Calculated properties

Task: estimate the DFT (r2SCAN) result for Cu substituting for Ni at the Σ5 (210)[001] symmetric tilt grain boundary in NiAl with the CsCl structure (lowest-energy site, one solute atom per 0.73 nm²).
Answer: solute-to-nearest-Ni distance for the Cu solute 2.45 Å, solute-to-nearest-Al distance for the Cu solute 2.45 Å, Bader partial charge of the Cu impurity atom -1.12 e and Voronoi atomic volume of segregated Cu 12.5 Å^3